Formula & Space group & System & Theory & Remark & Result \\
\hline
the gas-phase dissociative ionization e⁻ + Ru(Me-amd)2(CO)2 → Ru(Me-amd)2(CO)⁺ + CO + 2 e⁻ & - & Me-amd: N,N'-dimethylacetamidinato & r2SCAN-D4//ωB97X-D3(BJ) & not checked against measurements & thermochemical threshold energy at 0 K 8.14 eV \\
adsorbed C$_{2}$H$_{6}$ on the silicon-terminated (210) surface of TiSi (indexed with b < c < a) & - & - & optB88-vdW//rev-vdW-DF2 & the same calculation in rev-vdW-DF2 missed its lab check & adsorption energy (negative if bound) -0.40 eV; formation energy (against CH4(g) and H2(g)) 0.32 eV \\
freestanding (011)-oriented ZrO$_{2}$ thin film 8 cation layers thick, cut from the ferroelectric orthorhombic Pca2_1 phase & - & polar axis c, with 2 × (OH⁻ added on the positive face and H⁺ added on the negative face) per 38 Å² cell & LDA on r2SCAN+rVV10 geometries & not checked against measurements & energy of the crystal that it was cut from relative to the bulk monoclinic (P21/c) phase 40.1 meV per cation \\
P substituting for Si at the (131) twin boundary in C54 TiSi2 & - & substituting for Si 0.5 Å from the boundary plane, one solute atom per 0.73 nm², with a the shortest axis and c the longest & r2SCAN & not checked against measurements & segregation energy from a substitutional site in bulk TiSi2 (negative if bound) 0.07 eV \\
InGaZnO$_{4}$ & P2/m, #10 & magnesium-on-zinc substitution complexed with a silicon-on-gallium substitution (Mg$_\text{Zn}$–Si$_\text{Ga}$), Ga and Zn ordered in rows, charge +1 & r2SCAN & - & Bader charge of Ga (one atom 3.6 Å from the defect's centre) 1.92 e; Bader charge of Ga (one atom 4.3 Å from the defect's centre) 1.93 e; Bader charge of Zn (one atom 4.4 Å from the defect's centre) 1.33 e \\
tetragonal (P42/nmc) Hf0.5Zr0.5O2 with Gd on 3.12% of the cation sites, Ga on 3.12% of the cation sites and compensating vacancies on 1.56% of the O sites & - & stress-free, one quasi-random Hf15Zr15GdGaO63 cell & PBEsol & not checked against measurements; 4f levels left out & calculated band gap (counting any defect levels) 4.09 eV \\
a shorted capacitor of wurtzite Zn0.67Mg0.33O (0001) between Nb-ended NbN(111) electrodes & - & 8 cation planes thick, ordered alloy with zigzag chains of the rarer cation, rock-salt NbN strained to fit the film, single domain & RPBE on r2SCAN+rVV10 geometries & the same calculation in r2SCAN+rVV10 missed its lab check; an interface reacted; carriers spilled into the film in r2SCAN+rVV10, so barriers and fields reflect a pinned band edge, not the interface; includes any change in the interface's bonding & change in the electron barrier on polarization switching (pointing away from the electrode minus toward it) 0.67 eV \\
bare Ir(111) & - & surface Ir atom (bonded to 9 Ir, and to O of the adsorbate; level with the adsorbate-free surface's top heavy atom) beside reacted WOCl4 (split into Cl3OW (on Ir) and Cl (on Ir)), coverage 0.98 per nm² & r2SCAN ΔSCF on r2SCAN+rVV10 geometries & its lab check passed, but had no case like this; other products may be lower & core-level Ir 4f7/2 binding energy (from the Fermi level, calibrated to one measured line) 60.72 eV; core-level Ir 4f7/2 binding-energy shift (relative to the substrate's own line) -0.09 eV; initial-state part of the Ir 4f7/2 shift (relative to the substrate's own line) -0.12 eV; final-state (screening) part of the Ir 4f7/2 shift (relative to the substrate's own line) 0.03 eV \\
gas-phase ion-pair formation e⁻ + InH3(py) → InH3⁻ + pyridine⁺ + e⁻ & - & py: pyridine & B2GP-PLYP-D3(BJ)//ωB97X-D3(BJ) & not checked against measurements & thermochemical threshold energy at 0 K 9.53 eV \\
gas-phase dissociation NHSiMe3⁻ → (CH3)2SiNH⁻ + CH3 & - & parent molecule: trimethylsilylaminyl radical & ωB97M-V//ωB97X-D3(BJ) & not checked against measurements & dissociation energy at 0 K 3.61 eV \\
clean InP(001)-(2×4) in the mixed-dimer model & - & reaction Sb(CH3)3(g) → Sb(CH3)2* + CH3* (dissociative adsorption; Sb(CH3)2 goes to the In atom and CH3 to the P atom) at the two atoms of one dimer (bare In and bare P), 2.77 nm² cell & r2SCAN+rVV10 & - & Sb-In distance at the transition state (a bond that the reaction forms) 2.83 Å; C-P distance at the transition state (a bond that the reaction forms) 2.73 Å; Sb-C distance at the transition state (a bond that the reaction breaks) 2.86 Å; lower bound on the transition state's imaginary frequency 413 cm-1 \\
V_O near the a-SiO$_{2}$/a-InGaZnO$_{4}$ interface & - & 0.3 Å into the amorphous SiO2 from interface 1 & HSE06 & one site in one model; one charge is only metastable; a nearby site is lower; a lower state of another sort isn't counted; this method missed its lab check & transition level above valence band of amorphous InGaZnO4 (+2/+1) 2.99 eV; transition level above valence band of amorphous InGaZnO4 (+2/0) 2.69 eV \\
YNi$_{2}$Si$_{2}$ & I4/mmm, #139 & r2SCAN structure & r2SCAN & - & mean Fermi velocity 5.44 ×10⁵ m/s \\
aqueous [Zn(C2H6O2)(H2O)4]²⁺ & - & octahedral, singlet, ligand bound by 2 alcohol OH, protonated at coordinated alcohol O ×2; ligand, in any protonation state: ethylene glycol & B3LYP-D4/C-PCM with 12 explicit outer waters & - & mean bond length from Zn to the ligand's alcohol OH 2.181 Å; mean bond length from Zn to water 2.113 Å; number of hydrogen bonds donated to the outer waters 9; number of hydrogen bonds accepted from the outer waters 3 \\
aqueous [Pd(NH3)(OH)(H2O)2]⁺ & - & square planar, singlet & ωB97M-V/SMD//B3LYP-D4 with no outer waters & - & Wiberg bond order from Pd to ammonia 0.45; Wiberg bond order from Pd to hydroxide 0.55; Wiberg bond order from Pd to water 0.23 \\
amorphous indium gallium zinc oxide with an atomic ratio of In:Ga:Zn = 10:1:1 & - & O atom (neighbours Ga at 1.87 Å (which has 4 O), In at 2.11 Å (4 O), In at 2.15 Å (5 O); 2.5 Å from the defect) at an O vacancy (charge 0; the missing O was bonded to 3 In; nearest metals In at 1.8 Å, In at 2.3 Å, In at 2.3 Å, In at 3.1 Å and In at 3.6 Å), 1 eV broadening, energy scale calibrated to ZnO's measured peak & r2SCAN with half a core hole & such values missed their lab check; a learned potential made the glass; it may ionize in a larger cell & onset of the O K-edge absorption (where the cross-section reaches 0.25 Mb) 531.07 eV; centroid of the O K-edge absorption (over 528 to 548 eV) 538.46 eV; peak energy of the O K-edge absorption (1st of 3 peaks) 534.4 eV; peak energy of the O K-edge absorption (2nd of 3 peaks) 537.3 eV; peak energy of the O K-edge absorption (3rd of 3 peaks) 544.7 eV \\
Si & - & substitutional silver atom (Ag$_\text{Si}$), charge -2, spin 1/2, about C1 symmetry, nucleus: Si with 4 Si at 2.36 to 2.37 Å, 7.64 Å from the atom with the most spin & DD-PBE0 on HSE06 geometries & the isotropic part lacks core polarization & isotropic ²⁹Si hyperfine coupling a -30.2 MHz; axial ²⁹Si hyperfine coupling b (A∥ = a + 2b) -3.35 MHz \\
bare Ru(0001) versus methylated amorphous SiO2 (a model of SiOCH), with 2.8 Si-CH3 and 1.4 OH per nm² & - & initial uptake of bis(cyclopentadienyl)ruthenium with no inhibitor, precursor at 10 Pa & transition-state theory on rev-vdW-DF2//r2SCAN+rVV10 (no better than guessing on published processes) & this method missed its lab check on sticking probabilities; first steps on ideal surfaces, not a film's selectivity; one patch of a glass that a learned potential made; the slab may have a lower form; this approach missed its lab check on selectivity; uptake on Ru(0001) may be too high; uptake on SiOCH may be too low & log10 of the uptake rate on Ru(0001) over that on SiOCH (150 °C) 22.7; log10 of the uptake rate on Ru(0001) over that on SiOCH (250 °C) 18.3; log10 of the uptake rate on Ru(0001) over that on SiOCH (350 °C) 15.5 \\
gas-phase dissociation HfCp2Me⁻ → HfCp2⁻ + CH3 & - & - & ωB97M-V//ωB97X-D3(BJ) & not checked against measurements; more diffuse functions might bind the anion more & dissociation energy at 0 K 3.30 eV \\
amorphous indium gallium zinc oxide with an atomic ratio of In:Ga:Zn = 1:3:2 & - & Zn atom (with a share of the trapped electrons; neighbours O at 1.98, 2.02 and 2.10 Å; nearest metal Ga at 2.47 Å; 1.61 Å from the defect) at an O vacancy holding one H (charge -1; as H on metal; the missing O was bonded to 1 Ga and 3 Zn; nearest metals Ga at 1.6 Å, Zn at 1.6 Å, Ga at 2.0 Å, Ga at 3.2 Å and Ga at 3.3 Å) & r2SCAN & a learned potential made the glass; it may ionize in a larger cell; metals trap two of the electrons, and in HSE06 such forms are almost never as stable as charge +1 & gain of s electrons in the atom's sphere (relative to the same atom without the defect) 0.08 \\
aqueous species SiH$_{2}$(OH)–SiF$_{3}$ & - & before any attack on the bond shown by the dash & ωB97M-V/SMD//B3LYP-D4 & - & Si-Si Wiberg bond order (bond to the leaving group) 0.88; intrinsic atomic orbital charge on the central Si 0.85 e; intrinsic atomic orbital charge on the leaving Si 1.65 e; HOMO energy -10.710 eV; LUMO energy (may be a diffuse state) 0.582 eV \\
SiO$_{2}$/Si(110) & - & Si atom (bonded to 1 O at 1.67 Å and 3 Si at 2.32 to 2.35 Å; 4.1 Å from the defect's centre; 1.0 Å into the Si from the interface) at a Si vacancy (charge 0; 1.0 Å into the Si from the interface) in a stack & PBEsol ΔSCF on HSE06 geometries & atoms' shifts narrowly missed their lab check; one small model of the interface; atoms move off their sites; the frozen core made Si's shifts 12% too large in test molecules & final-state (screening) part of the Si 2p shift (relative to the mean line inside the Si without the defect) 0.36 eV \\
amorphous In-Zn oxide (In:Zn = 1:5) & - & Zn atom (neighbours O at 1.88 and 1.89 Å; nearest metal Zn at 2.48 Å; 2.3 Å from the defect) with the most spin in its sphere at an O vacancy (charge +1; the missing O was bonded to 1 In and 3 Zn; nearest metals Zn at 1.7 Å, Zn at 2.3 Å, Zn at 2.4 Å, In at 2.6 Å and Zn at 3.3 Å) & r2SCAN & a learned potential made the glass; this form is never the stable one in HSE06 & net s spin on the atom (in its PAW sphere) 0.070 electrons; net p spin on the atom (in its PAW sphere) 0.058 electrons; net d spin on the atom (in its PAW sphere) 0.008 electrons \\
W/o-Hf$_{0.5}$Zr$_{0.5}$O$_{2}$/W stack in short circuit ((001)-oriented Pca2_1 film, (110)-oriented metal) & - & 8 cation planes thick, ordered alloy, bcc W strained to fit the film, abrupt single-domain model, polarization counted from cubic fluorite, with 1/2 H added for each outermost cation at its top interface, at the top electrode & RPBE on r2SCAN+rVV10 geometries & the same calculation in r2SCAN+rVV10 missed its lab check; includes any change in the interface's bonding & change in the electron barrier on polarization switching (pointing away from the electrode minus toward it) 0.07 eV \\